Simulation summary

[harmonic transition-state theory on rev-vdW-DF2] Ta(N(CH3)2)4* dissociation to Ta(N(CH3)2)3* + N(CH3)2* on the Si termination of TaSi2(10-12) (remark: this method missed its lab check on barriers): log10 of the forward rate constant in s⁻¹ (200 °C) = 7.3, log10 of the forward rate constant in s⁻¹ (300 °C) = 8.3, log10 of the forward rate constant in s⁻¹ (400 °C) = 9.0, log10 of the backward rate constant in s⁻¹ (300 °C, per site at unit coverages) = -8.0
[r²SCAN] β-Ga2O3, Sn-H pair (Sn_{Ga}–H_{i}), charge 0, at a 6-fold site of Ga, Cs symmetry, local vibrational mode: the 3rd highest of 3, a bend or wag of H across its bonds to Ga and Ga: share of the mode's kinetic energy (on the defect's H) = 0.89
[PBEsol + defect scattering theory] TiSi2 [Cmcm], Cl incorporated on the Si sublattice, Si (4c), 1NN: Si, 2.51 Å (remark: not checked against measurements): residual resistivity in the dilute limit (averaged over directions) = 40.0 μΩ cm per at.%
[harmonic transition-state theory on r2SCAN+rVV10//rev-vdW-DF2] the reaction Ru(EtCp)(dmpd)* → Ru(dmpd)* + (EtCp)* on Ru(0001) precovered with 7.5 O per nm², 1.59 nm² cell, dmpd: 2,4-dimethylpentadienyl (remark: the same calculation in rev-vdW-DF2 missed its lab check on clean surfaces' barriers; DFT didn't follow the whole path; may be too fast, as any rise to the separated fragments isn't counted): log10 of the forward rate constant in s⁻¹ (200 °C) = -3.1, log10 of the forward rate constant in s⁻¹ (300 °C) = -0.2, log10 of the forward rate constant in s⁻¹ (400 °C) = 1.8